| compound | space group | system | theory | remark | result |
|---|---|---|---|---|---|
| amorphous ternary oxide containing indium and zinc in a mole ratio of 1 to 3 | - | O atom (bonded to 2 In and 1 Zn; to 2 In and 2 Zn without the defect; 2.54 Å from the defect) at an O vacancy holding one H (charge +1; as H on metal; the missing O was bonded to 2 In and 2 Zn; nearest metals Zn at 1.8 Å, Zn at 2.3 Å, In at 2.5 Å, In at 2.6 Å and Zn at 2.8 Å) | DFT-r2SCAN | such values missed their lab check; a learned potential made the glass | ¹⁷O quadrupolar coupling constant C_Q 4.69 MHz; ηQ 0.45 |
| neutral Ge atom interacting with a neutral Tc atom in vacuum | - | lowest-energy spin-unrestricted solution found | scalar-relativistic MP2 | unlike r2SCAN's | net number of unpaired spins at a separation of 1.8 Å 1 |
| gas-phase reaction Ti(NEt2)4 + H2O → Ti(NEt2)3(OH) + HNEt2 | - | - | r2SCAN-D4//PBE0-D3(BJ) | not checked against measurements; the barrier from the reactants' complex may be much higher | Δ‡H (one step, 298 K, from separated reactants) -7.6 kJ/mol |
| GaN | - | Si_Ga, charge +1, C3v symmetry, local vibrational mode: the 3rd highest of 5, mainly a stretch of N-Si | RPBE at r2SCAN's lattice | may lie within the host's longitudinal optical band | harmonic vibrational wavenumber 759 cm-1 |
| Ta2C | P-3m1, #164 | vacancy-mediated migration of silver, Ta-site substitutional–vacancy pair, vacancy also on the Ta site | optB86b-vdW on r2SCAN geometries | not checked against measurements; activation energies built on it missed their lab check | migration energy in the (001) plane 3.12 eV; upper-bound activation energy for migration in three dimensions 4.67 eV; E_saddle,max (solute hops) − E_min (solute–vacancy pair) 2.22 eV |
| wurtzite BeO with 50% Mg on the cation sublattice | - | fully relaxed Be24Mg24O48 supercell, one special quasi-random structure | DFT (LDA) | not checked against measurements | electromechanical coupling coefficient k_t² 24.6 % |
| Pt on Ta's site in amorphous Ta4N5 | - | mean over sites | DFT-r2SCAN | not checked against measurements; a learned potential made the glass; other atoms move most in some hops; some hops don't start from their lowest state; sites were chosen for an easy hop of the host's atom | migration energy for exchange with a neighbouring Ta vacancy 1.32 eV |
| Cl on O's site in amorphous In-Ga-Zn oxide (In:Ga:Zn = 2:1:2) | - | at an O site originally bonded to Zn at 2.03 Å, Zn at 2.08 Å, In at 2.11 Å, In at 2.25 Å | DD-PBE0 | a learned potential made the glass; not checked against measurements; one site in one model; includes a lasting rearrangement of the glass | energy of reaction of ½Cl2 with the oxygen vacancy of charge 0 to give a filled site of charge +1 (Fermi level at the bottom of the conduction band, negative if energetically favourable) -2.56 eV; energy of reaction of ½Cl2 with the oxygen vacancy of charge +2 to give a filled site of charge +1 (Fermi level at the bottom of the conduction band, negative if energetically favourable) -2.57 eV |
| wurtzite AlN | P63mc | O on N's site next to a vacancy of Al, charge -2, atom: Al with 1 O at 1.82 Å and 3 N at 1.87 to 1.89 Å, 1.8 Å from the defect | r2SCAN ΔSCF | such values missed their lab check, which had only other elements | Al 2p core-electron binding energy shift (ΔCEBE) relative to the pristine lattice -0.33 eV; Al 2p initial-state CLS vs. defect-free bulk -0.43 eV; final-state relaxation contribution to the Al 2p BE shift from the perfect-lattice value 0.10 eV |
| process SF4Cl(g) + e⁻ → SF4(g) + Cl⁺(g) + 2e⁻ | - | - | B2GP-PLYP-D3(BJ)//ωB97X-D3(BJ) | not checked against measurements | thermochemical threshold Eth(0 K) 13.03 eV |
| β-Si3N4(0001) with a mixed termination of 6.0 NH2 nm⁻² and 6.0 NH nm⁻² | - | etch step (*N)2(*NH)SiF + HF(g) → (*N)2SiF2···*NH2 (HF adding across the Si-N back bond (to *NH); biaxially strained by +4%), simulation cell of 1.62 nm² | HSE06-D3(BJ)//r2SCAN+rVV10 | - | calculated electronic gap of the starting thin slab model, counting surface states 4.41 eV; highest occupied orbital energy of the initial slab on the absolute vacuum scale -5.15 eV; pre-reaction lowest unoccupied energy level of the slab with respect to vacuum -0.74 eV; calculated thin-slab bandgap (transition state, surface states included) 4.65 eV; calculated post-reaction thin-slab bandgap (products adsorbed, surface states included) 4.53 eV |
| c-BAs | - | (As_B–H_i) defect complex, most stable geometry for each charge state | DFT-r2SCAN | not checked against measurements | Ω_rel for q = +1 with EF at the valence-band maximum 21.0 Å³; relaxation volume for q = +1, EF at the CBM 19.9 Å³; change in formation energy per unit tensile biaxial strain in the (001) plane for charge state +1 with the Fermi level at the valence band maximum -284 meV/%; minimum ∂E_form/∂ε over orientations, uniaxial tension along [110] with lateral relaxation, charge state +1, Fermi level at Ev -155 meV/%; max ∂E_form/∂ε for [110] uniaxial stress, tension positive, maximum taken over orientations, charge state q = +1, εF = VBM -124 meV/% |
| H2S adsorbed on bare α-quartz SiO2(0001), closed by siloxane bridges | - | coverage 0.70 per nm², intact | RPBE-D3//r2SCAN+rVV10 | not checked against measurements | energy of adsorption, negative when adsorption is favorable -0.21 eV |
| H adsorbed on clean W(110), coverage 4.7 nm⁻² | - | reaction H(g) → H(surface), surface area of 0.85 nm² per cell | rev-vdW-DF2//r2SCAN+rVV10 | r2SCAN+rVV10 missed its lab check | average ΔE of reaction over the coverage range from zero to the present coverage -3.16 eV |
| uncovered (110) face of molybdenum | - | surface Mo atom (bonded to 10 Mo, and to Cl and Ta of the adsorbate; level with the adsorbate-free surface's top heavy atom; one of 2 alike) beside intact adsorbed TaCl5, 0.89 nm⁻² coverage | PBEsol ΔSCF on r2SCAN+rVV10 geometries | its lab check passed, but had no case like this; at best metastable, as a reacted form is lower | Mo 3d5/2 core-level binding energy (CLBE, Fermi-level reference, aligned to one measured peak) 227.54 eV; Mo 3d5/2 BE shift from the substrate signal -0.36 eV |
| gas-phase elimination of an atomic oxygen anion from CoOF⁻ to leave CoF | - | - | ωB97M-V//ωB97X-D3(BJ) | not checked against measurements; unsure, as CCSD(T) disagrees; a ground state's spin is unsure; spin-contaminated | 0 K dissociation energy 5.42 eV |